Simulation summary

Sr2TaN3 [C2/c], (001) slab, 6.2 Å thick; DFT-PBEsol; CBM depth below vacuum: 2.4 eV
ordered AlP0.25As0.5Sb0.25 [I-42m], (100) slab, 14.4 Å thick; PBEsol+D3(BJ); CBM depth below vacuum: 4.8 eV
Sr2SiO4 [P2_1/m], (110) slab, 7.7 Å thick; DFT-HSE06; CBM depth below vacuum: 0.9 eV
HfS2Cl2, ultrathin sheet; DFT-PBEsol; CBM depth below vacuum: 4.3 eV
In2Po5 [C2/m], ultrathin sheet, 2 monolayers; r²SCAN+D3(BJ); CBM depth below vacuum: 3.9 eV
Y2Ge3N4O3 [P-421m], (100) surface, 7.8 Å film; r²SCAN+D3(BJ); CBM depth below vacuum: 3.7 eV
Rb2LiCoCl6 [P-3m1], (11-20) slab, 13.7 Å thick; DFT-HSE06; CBM depth below vacuum: 4.2 eV
HfSe2 [R-3m], ultrathin sheet, thickness 1 layer; HSE06+D3; CBM depth below vacuum: 4.8 eV
SnGeSi [Imma], (010) slab, 8.4 Å film with H-terminated surfaces; DFT-HSE06; CBM depth below vacuum: 3.5 eV
WSTe [F-43m], (001) slab, 5.1 Å thick; DFT-HSE06 (remark: doubtful); CBM depth below vacuum: 4.5 eV
K2PdS2 [Pbam], (100) slab, 6.8 Å thick; EV93; CBM depth below vacuum: 1.2 eV
Rb2K2CdP2 [R-3m], (11-20) slab, 5.8 Å thick; DFT-PBEsol; CBM depth below vacuum: 1.4 eV
Ba2MnO4 [I4/mmm], (001) surface, 13.1 Å film; DFT-HSE06 (remark: not the ground state; doubtful); CBM depth below vacuum: 3.3 eV
BeCdSe2 [Pmc2_1], (010) slab, 7.0 Å thick; DFT-PBEsol; CBM depth below vacuum: 3.6 eV
BeZn2STe2 [P6_3mc], (10-10) slab, 3.5 Å thick; SOGGA; CBM depth below vacuum: 3.1 eV
SrSn2Te3 [P-3m1], (11-20) slab, 6.8 Å thick; DFT-PBEsol; CBM depth below vacuum: 3.7 eV
VCoAs, (110) film, about 8 Å thick (on the ordered crystal's own axes), with Ir for the outermost Co; DFT-HSE06; CBM depth below vacuum: 4.7 eV
half-Heusler TiNiGe [F-43m], (110) slab, 7.9 Å thick; DFT-HSE06; CBM depth below vacuum: 3.9 eV
Mo2SSe2Te, neutral Se vacancy (site 1 of 2) in a sheet, 36-atom cell; DFT (LDA) (remark: doubtful); CBM depth below vacuum: 4.2 eV
BaHAt [P4/nmm], (100) slab, 7.1 Å thick; DFT-PBEsol; CBM depth below vacuum: 1.7 eV
MoSeTe [Pnnm], ultrathin sheet, 2 monolayers; DFT (LDA); CBM depth below vacuum: 4.1 eV
ordered Rb2S0.5Se0.5 [R-3m], (11-20) slab, 11.0 Å thick; DFT-r2SCAN; CBM depth below vacuum: 1.3 eV
ordered K0.5Na0.5GeAs, film, in (11-20) orientation,, approximately 8 Å thick, with Ag on the outermost Na sites; DFT-PBEsol (remark: doubtful: the cells may differ in a second way, such as a distortion that only some of them made, so their differences needn't come from the stated change); CBM depth below vacuum: 2.9 eV
K4BeP2 [R-3m], (11-20) surface, 11.0 Å film; DFT-HSE06; CBM depth below vacuum: 1.8 eV
BaMoO4 [P2_1/m], (100) slab, 13.8 Å thick; DFT-r2SCAN; CBM depth below vacuum: 1.8 eV
Pb4O2SBr2 [C2/m], ultrathin sheet, thickness 1 layer; vdW-DF-cx; CBM depth below vacuum: 3.7 eV
Cu2SnCl6 [R-3], ultrathin sheet, 2 monolayers; DFT (LDA); CBM depth below vacuum: 5.4 eV
ordered Mg0.2Cd0.8O, film, in (001) orientation,, approximately 9 Å thick, with Zn on the outermost Cd sites; HSE12s; CBM depth below vacuum: 4.4 eV
Rb2TlBr3 [Immm], (010) surface, 10.1 Å film; TM; CBM depth below vacuum: 1.7 eV
BaAl2S4 [P4/nbm], (100) slab, 11.5 Å thick; r²SCAN+SOC; CBM depth below vacuum: 2.5 eV
TeSe2 [C2/m], sheet, 3 layers; MVS; CBM depth below vacuum: 3.9 eV
KGaPo2 [I4/mcm], (100) surface, 8.7 Å film; DFT-PBEsol; CBM depth below vacuum: 3.9 eV